Computed values

| crystal | space group | case | method | remark | result |
|---|---|---|---|---|---|
| gas-phase dissociation Mg(EtCp)F⁺ → MgF + EtCp⁺ | - | - | ωB97M-V//ωB97X-D3(BJ) | not checked against measurements; a ground state's spin is unsure | E$_{diss}$ at 0 K 3.07 eV |
| HF/HCl attack on the Si–O bond of Si(NH$_2$)$_3$–OSiH$_3$ (SiON cluster model) in water | - | associative mechanism, 3 additional explicit waters, preformed etchant complex at 1 mol/L | r2SCAN-D4/SMD//B3LYP-D4 | this method missed its lab check | G$_{rel}$ of the reactant complex (RC) at 25 °C, with the infinitely separated reactants set to zero -41.3 kJ mol⁻¹; relative Gibbs energy of TS1 (Si-F formation, 25 °C, separated reactants taken as zero) -12.2 kJ mol⁻¹; ΔG of the first intermediate (adduct) vs. separated reactants at 25 °C -102.7 kJ mol⁻¹; ΔG‡(TS2) with respect to the separated reactants for Si–O bond formation at 25 °C -72.0 kJ mol⁻¹; Gibbs energy ΔG of the 2nd intermediate (addition complex) relative to the infinitely separated reactants at 25 °C -88.6 kJ mol⁻¹; Int3 adduct free energy vs. free reactants (25 °C) -87.9 kJ mol⁻¹ |
| gas-phase dissociative electron attachment e⁻ + MoOCl(NEtMe) → MoOCl + NEtMe⁻ | - | - | CCSD(T)//ωB97X-D3(BJ) | not checked against measurements; some of this molecule's thresholds have a large triples correction; a ground state's spin is unsure | thermochemical reaction threshold ΔE(0 K) 2.81 eV |
| a single Co adatom on one layer of pseudomorphic Ru on Ir(111) | - | - | r2SCAN+rVV10 | the program warned about an electronic state; the added element's arrangement is assumed | shortest adatom–Ru bond length at the saddle point of the hop with the lowest activation energy 2.33 Å; height h at the TS of the most favorable hop, above the top atom of the clean surface 1.80 Å; Bader charge at the saddle point of the lowest-barrier hop 0.23 e; magnitude of the adatom's Hirshfeld spin moment at the transition state of the lowest-barrier hop 2.30 μ_B |
| clean Cu(111) | - | band of the bend of CH bonded to two C and Ru (mixed with the skeletal bend at CH bonded to two C and Cu; bend of CH bonded to two C and Cu; the 6th highest in wavenumber of 6 such; 6 modes per cell) at the reacting site after the step RuCp2 → Ru(C5H5)* + C5H5*, 0.9 nm² surface cell | rev-vdW-DF2 | such values missed their lab check in r2SCAN+rVV10; the product may have lower forms | ω$_{harm}$ (intensity-weighted mean) 781 cm-1 |
| hydroxylated α-Al$_2$O$_3$(0001) surface with 15.3 bridging OH groups per nm² | - | band of the antisymmetric deformation of CH3 bonded to Si (6 modes per cell) at the reacting site before the step O-SiMe3* + AlMe3 → O-AlMe2* + SiMe4 (earlier: SiMe3(NMe2) binds at O-H and loses NMe2 as HNMe2), 1.4 nm² surface cell | r2SCAN+rVV10 | such values missed their lab check in r2SCAN+rVV10 | ω$_{harm}$ (intensity-weighted mean) 1484 cm-1; harmonic frequency of the deuterated isotopologue (D replacing H) 1071 cm-1 |
| 4H-carborundum | - | C–O defect pair (C$_{i}$–O$_{i}$), 4H polytype, charge -2, C1 symmetry, local vibrational mode: the 2nd highest of 4 found about its light atoms | DFT-r2SCAN | - | harmonic vibrational frequency shift on substituting ¹³C for the defect's ¹²C -16.9 cm-1; harmonic wavenumber shift Δν on substituting ¹⁸O for ¹⁶O at the defect's oxygen site -3.4 cm-1; ¹²C→¹³C isotope shift of the harmonic frequency for one C atom 1.47 Å from the defect's C -16.4 cm-1 |
| bare (010) surface of β-Ga$_2$O$_3$ | - | reaction Ga* + 3 iPrOH(g) → Ga vacancy holding 3 H + Ga(OiPr)3(g) at a top Ga atom (originally bonded to 3 O), 1.37 nm² supercell | rev-vdW-DF2//r2SCAN+rVV10 | r2SCAN+rVV10 missed its lab check on which materials etch; the surface is metastable, as it has a lower form | overall reaction energy per removed atom -2.02 eV |
| vanadium mononitride (VN) | P$\bar{6}$m2, hexagonal | Ir substitutional on vanadium | DFT-r2SCAN | not checked against measurements | solution energy of Ir relative to bulk Ir and bulk V 5.35 eV |
| baddeleyite-type hafnium dioxide | - | Ca–Cu defect pair (Ca$_{Hf}$–Cu$_{i}$), charge 0, spin 1/2, about C1 symmetry, nucleus: Cu with 4 O at 1.90 to 1.94 Å, 1 Ca at 2.52 Å and 1 Hf at 2.58 Å, part of the defect and with the most spin | DFT-HSE06 | transition-metal guests' couplings missed their lab check; the orbital term is left out, and may be large | axial hyperfine parameter b of copper-63 (A∥ = a$_{iso}$ + 2b) -262 MHz |
| elementary step Ru(CO)$_5$* → Ru(CO)$_4$* + CO* on Ru(0001) at an H precoverage of 7.5 nm⁻² | - | supercell area of 1.59 nm² | harmonic transition-state theory on optB88-vdW//rev-vdW-DF2 | the same calculation in rev-vdW-DF2 missed its lab check on clean surfaces' barriers; may be too fast, as any rise to the separated fragments isn't counted | log10(s$_r$) at 300 °C, with s$_r$ the reactive sticking coefficient without blocking by the layer 0.0 |
| cyclo[C(CH$_2$CH$_3$)CH$_2$CH$_2$CH$_2$CH](ads) → cyclo[C(CH$_2$CH$_3$)CH$_2$CH$_2$CHCH](ads) + H(ads) over Al-terminated Ni$_2$Al$_3$ (10$\bar{1}$1) | - | - | rev-vdW-DF2 | this method missed its lab check | transition-state energy relative to the adsorbed reactant 0.97 eV; TS energy vs. gas-phase reactant -0.60 eV |
| (Ca, Hf) co-doped layered hexagonal AlN with 8.33% Ca and 8.33% Hf on the cation sites, layers held flat | - | in-plane lattice fixed to that of wurtzite (0001) at +1% biaxial strain, one Al$_{40}$Ca$_4$Hf$_4$N$_{48}$ special quasirandom structure | DFT (LDA) | not checked against measurements | energy relative to the wurtzite film 257.7 meV per formula unit |
| substitutional Sn on the Ti site in amorphous Ti$_{47}$N$_{33}$O$_{20}$ | - | mean of the per-site values | DFT-r2SCAN | not checked against measurements; a learned potential made the glass | formation energy of the substitutional atom, bulk Sn and Ti references 5.50 eV |
| bare AlN(10$\bar{1}$0) surface | - | reaction Si2Cl6 → SiCl3* + SiCl3* (dissociative adsorption; SiCl3 = trichlorosilyl), 0.93 nm² supercell | HSE06-D3(BJ)//r2SCAN+rVV10 | not checked against measurements | reaction energy from separated reactants to product -3.88 eV |
| the aqueous cleavage of the Si-O bond of SiF3-OSi(OH)3 (a cluster model of SiO2) by OH⁻ | - | 1 further explicit water, etchant at 1 mol/L, an alternative to the lowest path found, associative path | DLPNO-CCSD(T)/CBS//B3LYP-D4 plus ωB97M-V/SMD solvation | this method missed its lab check; with so few waters the barrier may be far off | Gibbs free energy barrier at 25 °C (largest rise from the reactants or any preceding minimum) 89.4 kJ mol⁻¹ |
| Ti on a Ni site at the Σ7 (321)[$\bar{1}$11] symmetric tilt grain boundary of CsCl-structured NiAl | - | replacing the most tightly squeezed nickel atom, one solute atom for every 0.92 nm² | DFT-r2SCAN | not checked against measurements | energy change on moving the solute from a substitutional site in bulk NiAl to the segregation site 0.21 eV |
| wurtzite gallium(III) nitride | P6$_3$mc, hexagonal | Ca–P defect pair (Ca$_{Ga}$–P$_{N}$), total magnetic moment 1 μB for q = +2 and 0 μB for q = +1, metastable configuration at q = +1 | HISS | it has rearranged away from the named sites; one charge is never the lowest (negative U) | ΔQ (+2/+1) 2.93 amu^½ Å; maximum atomic displacement between charge states +2 and +1 0.23 Å |
| Al$_3$Cu$_2$ | P$\bar{3}$m1, trigonal | freestanding (0001) thin film (t = 2.99 nm), 30 atomic layers, Al termination top and bottom, bulk-truncated d$_{12}$(Al–Cu) = 0.95 Å | RPBE on rescaled r2SCAN geometries | run without spin, though it may be magnetic | g(E$_F$), electronic density of states per atom at the Fermi level 0.361 states/(eV atom) |
| F–H bond cleavage in HF* on Si-terminated tetragonal MoSi$_2$(112) precovered to 16.9 F per nm² | - | supercell area of 1.24 nm² | harmonic transition-state theory on r2SCAN+rVV10//rev-vdW-DF2 | the same calculation in rev-vdW-DF2 missed its lab check on clean surfaces' barriers; the layer has a lower arrangement that the search missed; the barrier may be too high, as the path starts above the reactants' lowest state; the surface itself rearranges; the layer rearranges into a higher form than its reference, and a lower one may exist; may include a further rebuilding of the surface | log10(s$_r$) at 300 °C, with s$_r$ the reactive sticking coefficient without blocking by the layer -7.6 |
| CdS:In (wurtzite, P63mc) with In_Cd on 6.25% of the Cd sublattice, 1.2×10²¹ cm⁻³ | - | periodically repeated neutral impurity, at the pure host's r2SCAN+rVV10 lattice constants, SOC not included | LAK on r2SCAN geometries | the same calculation in HSE06 missed its lab check; the mass is rough, as the band is strongly mixed | conduction-electron optical mass m$_{opt}$ 0.541 m0; ω$_p$ (unscreened) 1.78 eV |
| BiSbTe3 | P2/m | Pt on Bi's site, an ordered alloy | r2SCAN+rVV10 | - | shortest Pt–Te bond length, q = +1 2.74 Å; magnitude of the Pt displacement from its lattice site for defect charge +1 0.31 Å; shortest Pt–Te bond length, q = 0 2.72 Å; magnitude of the Pt displacement from its lattice site for defect charge 0 0.27 Å; shortest Pt–Te bond length, q = -1 2.69 Å; magnitude of the Pt displacement from its lattice site for defect charge -1 0.21 Å |
| orthorhombic (Pca2_1) Hf$_{0.5}$Zr$_{0.5}$O$_2$(001) ferroelectric capacitor with Mo(110) electrodes at zero bias | - | 8 cation planes thick, ordered alloy, bcc Mo strained to fit the film, abrupt single-domain model, polarization counted from cubic fluorite, with Sr in place of all the outermost cations and 1 O removed for each outermost cation at its top interface, polarized toward the top interface | r2SCAN+rVV10 | not checked against measurements; the film became distorted at an interface | top-contact Schottky barrier for electrons minus that of the stoichiometric contact 1.06 eV |
| the aqueous cleavage of the Si-Ge bond of SiH2(GeH3)-GeH3 (a cluster model of SiGe) by HF2⁻ | - | 6 further explicit waters, etchant at 1 mol/L, associative path | LC-ωPBE-D3(BJ)/SMD//B3LYP-D4 | this method missed its lab check; no saddle was found, so a constrained structure stands in for it | G$_{rel}$(TS2) at 25 °C (Si–Ge bond rupture, isolated reactants = 0) 102.0 kJ mol⁻¹; relative Gibbs energy of TS3 at 25 °C (Si-F bond formation and H transfer, separated reactants = 0) 106.0 kJ mol⁻¹ |
| diamond cubic elemental silicon | - | Pt–Li defect pair (Pt$_{Si}$–Li$_{i}$), charge 0, spin 1/2, about C1 symmetry, nucleus: Si with 1 Pt at 2.34 Å, 3 Si at 2.37 to 2.38 Å and 1 Li at 2.66 Å, 2.34 Å from the atom with the most spin | PBEsol on HSE06 geometries | the ground state is unsure | spin density integrated over the atom's Voronoi cell 0.018 electrons |
| monoclinic Hf$_{0.5}$Zr$_{0.5}$O$_2$ (P21/c) alloyed with La and W at 6.25% and 3.12% of the metal sites, respectively | - | zero stress, one Zr$_{15}$Hf$_{14}$La$_2$WO$_{64}$ special quasirandom structure (SQS) | DFT-HSE06 | - | mean static relative permittivity at constant strain 20.6; lowest eigenvalue of the clamped static dielectric tensor 16.5; intermediate principal static dielectric constant at constant strain 20.9; highest principal component of the static clamped-strain permittivity 24.3 |
| Re single atom on free-standing 1L 1H-MoS$_2$ with three S column vacancies about one ring | - | - | RPBE on r2SCAN+rVV10 geometries | not checked against measurements; a trap on the path costs more to leave; leaving the opening costs more | penetration barrier through the sheet from the landing site 1.11 eV |
| Ge$_4$SeS$_3$ | P$\bar{1}$, triclinic | Al substitutional on Ge, chemically ordered alloy, 2i site, 3 S neighbors, mean bond length 2.44 Å | DFT-HSE06 | not checked against measurements | most positive stable charge 1 e; lowest stable defect charge state -1 e |
| gaseous NiOF | - | name: fluorooxonickel | binary-encounter-Bethe (BEB) theory on G0W0 levels//ωB97X-D3(BJ) | not checked against measurements | electron-impact total ionization cross section (TICS) at 15 eV 0.330 Å²; electron-impact total ionization cross section (TICS) at 20 eV 1.41 Å²; electron-impact total ionization cross section (TICS) at 30 eV 3.08 Å²; electron-impact total ionization cross section (TICS) at 50 eV 4.88 Å²; electron-impact total ionization cross section (TICS) at 70 eV 5.66 Å²; electron-impact total ionization cross section (TICS) at 100 eV 6.08 Å² |
| perovskite BaTiO3 with 4 Sr for Ba and 4 Hf for Ti in 8 formula units | - | one quasi-random cell, stress-free, space group P1, pseudocubic axes a ≤ b ≤ c | PBEsol on r2SCAN+rVV10 geometries | this method missed its lab check | optical dielectric constant ε$_{opt}$ (E ∥ a) 5.18; b-axis optical permittivity 5.16; c-axis electronic dielectric constant 5.17 |
| YF3(010) with one added YF3 unit | - | reaction YCl* + 2 F* → YF2Cl(g) at the added Y atom (originally bonded to 6 F), 1.66 nm² cell | RPBE//r2SCAN+rVV10 | not checked against measurements | energy to desorb the etch product 1.81 eV |
| ClF$_3$ adsorbed on single-layer WS$_2$ without a substrate | - | undissociated, 0.72 molecules/nm² | r2SCAN+rVV10 | not checked against measurements | E$_{ads}$ (negative for stable adsorption) -0.37 eV |